Q: What does LDA on rescaled PBEsol geometries give for the open [11-2] step on the (111) surface of CoSi2 (C1 (fluorite) structure, non-reconstructed stepped (375) surface, whole Si-Co-Si sandwich outermost, stoichiometric one-layer steps between 9.4 Å terraces, energetically second most favourable edge in PBEsol halfway between the chemical potential limits, edge coordination down to 5 at Si) (remark: the same calculation in r2SCAN+rVV10 missed its lab check)?
A: The step formation energy E_step per unit cell along the step is 1943 meV and the step energy per unit length is 300.0 meV/Å.

Task: estimate the DFT-PBEsol result for the step along [011] on the (100) surface of TiN [Fm-3m] (unreconstructed, one layer high, from the vicinal (7 -1 1) surface with terraces 10.4 Å wide, second lowest-energy edge termination in PBEsol at midway chemical potentials, whose least coordinated atom is Ti with 3 neighbours, with 0.5 fewer N atoms per period than the crystal and its terraces would have) (remark: the same calculation in r2SCAN+rVV10 missed its lab check).
Answer: step formation energy per period at chemical potentials midway between the elemental limits 1372 meV, E_step per unit length (μ midway between the pure-element limits) 460.6 meV/Å, step energy per repeat unit under Ti-rich conditions (Δμ_Ti = 0 relative to elemental Ti) 400 meV and step energy per repeat unit under N-rich conditions (Δμ_N = 0 relative to elemental N) 2343 meV

Q: What does r²SCAN+rVV10 on rescaled PBEsol geometries give for the step along [011] on the (100) surface of Cu [Fm-3m] (unreconstructed, one layer high, from the vicinal (3 -1 1) surface with terraces 3.8 Å wide) (remark: this method missed its lab check)?
A: The step formation energy E_step per unit cell along the step is 200 meV and the step energy per unit length is 79.3 meV/Å.

Q: What does DFT-PBEsol give for the [1-210]-oriented step edge, as found on vicinal surfaces inclined toward (10-10), on the (10-11) face of Ru [P63/mmc] ((40-43) vicinal slab, no reconstruction, step height 1 layer, terrace width 18.2 Å, short first interlayer spacing on the terrace, second-lowest-energy step-edge termination (PBEsol), minimum coordination number 6 at Ru) (remark: the same calculation in r2SCAN+rVV10 missed its lab check; depends on the convention for the terraces' area, here their perpendicular projection)?
A: The step formation energy E_step per unit cell along the step is 818 meV and the step energy per unit length is 304.3 meV/Å.

Q: What does DFT-PBEsol give for the step edge parallel to [1-10] between (110) terraces of NiAl [Pm-3m] (unreconstructed single-layer step, vicinal (2 2 -1) surface, terrace width 5.7 Å, most stable edge termination in PBEsol at mid-range chemical potentials, lowest-coordinated atom 7-fold Al, excess of 0.5 Al atoms per period relative to bulk plus terraces) (remark: the same calculation in r2SCAN+rVV10 missed its lab check)?
A: The step formation energy per period at chemical potentials midway between the elemental limits is 501 meV, the E_step per unit length (μ midway between the pure-element limits) is 123.8 meV/Å, the step energy per repeat unit under Ni-rich conditions (Δμ_Ni = 0 relative to elemental Ni) is 841 meV and the step energy per repeat unit under Al-rich conditions (Δμ_Al = 0 relative to elemental Al) is 161 meV.